* Ti3Co2Cu [P4/mmm], +2.25% shear strain between [001] and [100]: HSEsol electronic density of states near the Fermi level (within about 0.2 eV) 0.841 states/eV per atom, energy difference ΔE with respect to the unstrained lattice 1.091 meV/atom, tangential stress 1.193 GPa
* Ta<sub>3</sub>W<sub>2</sub>Mo<sub>4</sub> [P-3m1, no. 164]: DFT-r2SCAN lattice parameter along the a axis 4.521 Å, lattice parameter c 8.313 Å, density 14.61 g/cc, mean distance to the closest neighbouring atom 2.737 Å
* cubic GeSe: PET-MAD-S 1.6 (machine-learned potential) (remark: doubtful: it includes the strain energy of another functional's geometry) formation energy per atom -0.14 eV/atom [experimental value: GeSe (Pnma): formation enthalpy = -50.3 kJ/mol (298.15 K, fluorine combustion calorimetry)]
* Sn<sub>2</sub>Pt<sub>2</sub>S<sub>3</sub>Se<sub>5</sub> [Pm, no. 6], on the lattice of Ti2Pt2S3Se5: DFT-HSE06 strong-absorption edge at α = 10 × 10⁴ cm⁻¹ 2.039 eV, spectral reflectance at 589 nm 43.97 %, RI at 589 nm 4.846, imaginary refractive index (589 nm) 0.649, RI at 193 nm 2.567, imaginary refractive index (193 nm) 1.951
* GdCuSTe [R-3m, no. 166], -1% uniaxial strain along [0001]: DFT-PBEsol lattice parameter along the a axis 4.393 Å, lattice parameter c 33.01 Å, density 6.871 g/cc, mean distance to the closest neighbouring atom 2.643 Å, smallest first-neighbour distance of sulfur 2.663 Å, longest S bond length in the first coordination shell 2.796 Å
* VTa<sub>2</sub>SiC<sub>4</sub> [R3m, no. 160]: DFT-PBEsol calculated band gap E<sub>g</sub> 0.00 eV
* FeCo<sub>2</sub>Ge [P4/mmm, no. 123], -0.8% biaxial strain in the (001) plane: DFT-r2SCAN electronic density of states near the Fermi level (within about 0.2 eV) 0.302 states/eV per atom, mean magnitude of the group velocity on the Fermi surface 5.432 10⁵ m/s, spin polarization ratio near the Fermi energy 12.54 %, maximum atom-resolved spin moment 3.013 μB
* Cu<sub>2</sub>CdSnSeTe<sub>3</sub> [Cm, no. 8], -1% uniaxial strain along [100]: DFT (LDA) electronic density of states near the Fermi level (within about 0.2 eV) 0.074 states/eV per atom
* CaPbSn2O6 [Pmm2]: WC calculated minimum direct energy gap 2.260 eV
* HfTaV<sub>2</sub>C<sub>4</sub> [C2/m, no. 12]: RPA@r2SCAN formation energy per atom -0.65 eV/atom
* HfCo<sub>2</sub>P<sub>2</sub> [I4/mmm, no. 139]: optPBE-vdW V/N 12.8 Å^3/atom
* Zr<sub>2</sub>MoAg [P4/mmm, no. 123]: MACE-MPA-0 (machine-learned potential) bulk modulus 120 GPa
* Sr<sub>2</sub>IrAl<sub>2</sub> [C2/m, no. 12]: DFT-PBEsol V/N 25.8 Å^3/atom
* C<sub>8</sub>H<sub>22</sub>N<sub>2</sub>O<sub>20</sub> [P-1, no. 2], at 1.5 GPa: rev-vdW-DF2 (remark: doubtful: the cell's symmetry or starting geometry may have kept it from a lower structure) harmonic mean of the directional hole effective masses 3.063 m_e
* Sr2MgSe3 [P-3m1], on the lattice of Sr2MgS3: DFT-HSE06 mean distance to the closest neighbouring atom 2.843 Å, mean distance d<sub>avg</sub> of the 6 nearest atoms from the Se site 2.885 Å
* MgCu<sub>2</sub>GeSe<sub>4</sub> [I-4, no. 82]: PET-OMAD-S (machine-learned potential) bulk modulus 62 GPa
* MgV<sub>2</sub>O<sub>2</sub>F<sub>8</sub> [C2/m, no. 12], +2% biaxial strain in the (001) plane: CAM-B3LYP calculated band gap E<sub>g</sub> 8.83 eV
* Fe<sub>2</sub>NiSn<sub>3</sub> [Cmmm, no. 65]: vdW-DF-cx electronic density of states near the Fermi level (within about 0.2 eV) 0.690 states/eV per atom, spin polarization ratio near the Fermi energy -11.57 %, maximum atom-resolved spin moment 1.626 μB
* Cu3IrIn8 [Pm-3m]: DFT-HSE06 (remark: doubtful) electronic density of states near the Fermi level (within about 0.4 eV) 0.352 states/eV per atom
* CsKUBr<sub>6</sub> [F-43m, no. 216], +1% biaxial strain in the (111) plane: DFT-PBEsol V/N 36.3 Å^3/atom
* SrCaFe<sub>2</sub>O<sub>4</sub> [I4/mmm, no. 139]: DFT-HSE06 maximum atom-resolved spin moment 3.665 μB
* coesite (SiO<sub>2</sub>) [C2/c, no. 15]: DSH calculated band gap E<sub>g</sub> 10.15 eV [experimental value: SiO2 (quartz, P3121): band gap = 9.0 eV (approximate)]
* Ti2N2S [Cmc21]: DFT-PBEsol static ε<sub>r</sub> 15.1
* Ti<sub>3</sub>Mo<sub>5</sub> [P4/mmm, no. 123], -2.4% biaxial strain in the (110) plane: DFT-HSE06 calculated band gap E<sub>g</sub> 0.00 eV
* Mn<sub>2</sub>Ir<sub>4</sub>TlAl [P4/mmm, no. 123]: DFT-r2SCAN (remark: not the ground state; without LO-TO splitting) highest-frequency Γ mode without LO–TO splitting 344 cm-1
* B5AlP5As [P3m1]: PET-OMAD-S (machine-learned potential) minimum optical phonon frequency ω<sub>min</sub> at the Γ point (imaginary modes negative) 79.10 cm-1
* VCoGe2 [P4/nmm], -1% biaxial strain in the (001) plane: DFT-r2SCAN electronic density of states near the Fermi level (within about 0.2 eV) 0.695 states/eV per atom, energy difference ΔE with respect to the unstrained lattice 2.733 meV/atom, ⟨σ<sub>∥</sub>⟩ (tension positive) -3.340 GPa
* Hg<sub>4</sub>SSe<sub>3</sub> [Pmm2, no. 25]: Stillinger-Weber (force field) Hill shear modulus 20.00 GPa, Hill-averaged Young's modulus 53.56 GPa, ν<sub>VRH</sub> 0.339, longitudinal sound velocity v<sub>l</sub> (polycrystalline) 3.176 km s⁻¹, v<sub>t</sub> (polycrystal) 1.569 km s⁻¹, θ<sub>D</sub> from the mean sound velocity 174.0 K
* Cs3AuGe4 [Pmmn], +1.2% biaxial strain in the (001) plane: DFT-PBEsol energy difference ΔE with respect to the unstrained lattice 0.838 meV/atom, ⟨σ<sub>∥</sub>⟩ (tension positive) 0.395 GPa
* CaCuSb2 [P4/nmm]: DFT-r2SCAN formation energy per atom -0.55 eV/atom
* VZrCN [P4mm]: DFT-PBEsol calculated band gap E<sub>g</sub> 0.00 eV
* Al4IrNiCo2 [Pmm2]: optB88-vdW electronic density of states near the Fermi level (within about 0.2 eV) 0.516 states/eV per atom, spin polarization ratio near the Fermi energy 7.60 %, maximum atom-resolved spin moment 0.393 μB